Calculated properties

rev-vdW-DF2 on r2SCAN+rVV10 geometries gives the reaction Al-O + HBr → Al-Br + H-O of one molecule with one Al-O bond in amorphous Al2SiO5 (at one 2.09 Å bond picked for a low transition state, with the attacked Al bonded to 5 O, and the leaving O to 1 Si and 2 Al at angles of 92° and 132° to the bond) (remark: not checked against measurements; a learned potential made the glass; the search is unsure in glasses with a metal) a pre-reactive complex energy relative to the separated reactants (free molecule and empty glass) of -0.54 eV.
rev-vdW-DF2 on r2SCAN+rVV10 geometries gives the reaction Si-N + HCl → Si-Cl + H-N of one molecule with one Si-N bond in a-Si$_{2}$N$_{2}$O (cleavage of one 1.73 Å bond selected for a low-lying TS, attacked Si coordinated to 1 O and 3 N, departing N to 3 Si at 93° and 156° relative to the cleaved bond) (remark: not checked against measurements; a learned potential made the glass) a pre-reactive complex energy relative to the separated reactants (free molecule and empty glass) of 0.33 eV.
PBE0-D3(BJ) on r2SCAN+rVV10 geometries gives the reaction B-C + CH3OH → B-OCH3 + H-C of one molecule with one B-C bond in Si$_{28}$B$_{24}$N$_{54}$C$_{8}$H$_{10}$ model of amorphous SiBCN with 8 at.% hydrogen (for one 1.53 Å bond between the attacked B (bound to 2 N, 1 C) and the leaving C (bound to 2 B, 2 Si, at 86°, 113° and 129° to the bond), selected for a low-energy transition state) (remark: not checked against measurements; the glass is a bond-switching model; this glass's gap and easiest reactions may be those of defects) a pre-reactive complex energy relative to the separated reactants (free molecule and empty glass) of -0.44 eV.
PBE0-D3(BJ) on r2SCAN+rVV10 geometries predicts that the reaction Si-O + NH3 → Si-NH2 + H-O of one molecule with one Si-O bond in amorphous Y2Si2O7 (at one 1.61 Å bond picked for a low transition state, with the attacked Si bonded to 4 O, and the leaving O to 1 Si and 2 Y at angles of 88° and 141° to the bond) (remark: not checked against measurements; a learned potential made the glass; other bonds change too; the search is unsure in glasses with a metal) has a pre-reactive complex energy relative to the separated reactants (free molecule and empty glass) of -0.80 eV.
r2SCAN+rVV10 predicts that the reaction Si-O + HBr → Si-Br + H-O of one molecule with one Si-O bond in a-La$_{2}$Si$_{2}$O$_{7}$ (local geometry of one site selected for a low transition state: Si–O 1.66 Å, Si–O–Si 123°, 4 O nearest neighbours at the attacked Si, 2 Si at the leaving O) (remark: not checked against measurements; a learned potential made the glass; other bonds change too; the search is unsure in glasses with a metal; the molecule is no longer intact at the start) has a pre-reactive complex energy relative to the separated reactants (free molecule and empty glass) of 0.77 eV.
rev-vdW-DF2 on r2SCAN+rVV10 geometries gives the reaction Si-O + H2S → Si-SH + H-O of one molecule with one Si-O bond in BPSG oxide with atomic ratios B/Si = 3/14 and P/Si = 2/14 (simulation cell Si$_{28}$B$_{6}$P$_{4}$O$_{75}$) (one representative site, d(Si–O) = 1.62 Å, ∠Si–O–Si = 136°, attacked Si bound to 4 O, leaving O to 2 Si) (remark: not checked against measurements; the glass is a bond-switching model) a pre-reactive complex energy relative to the separated reactants (free molecule and empty glass) of 0.71 eV.
r2SCAN on r2SCAN+rVV10 geometries gives the reaction Si-O + HBr → Si-Br + H-O of one molecule with one Si-O bond in low-k organosilicate glass (SiCOH) with a 1:3 CH3:Si ratio (Si$_{30}$C$_{10}$O$_{55}$H$_{30}$ supercell) (a single typical 1.63 Å bond between the attacked Si (bound to 3 O, 1 C) and the leaving O (bound to 2 Si, bond angle 144°)) (remark: not checked against measurements; the glass is a bond-switching model) a pre-reactive complex energy relative to the separated reactants (free molecule and empty glass) of 0.32 eV.
r2SCAN+rVV10 predicts that the reaction Si-H + HBr → Si-Br + H2 of one molecule with one Si-H bond in a-SiC:H (42 at.% H, Si$_{40}$C$_{44}$H$_{60}$) (scissile bond 1.5 Å, one site picked for a low-lying TS, Si reaction center bound to 1 H and 3 C, departing H bound to 1 Si) (remark: not checked against measurements; the glass is a bond-switching model) has a pre-reactive complex energy relative to the separated reactants (free molecule and empty glass) of -0.30 eV.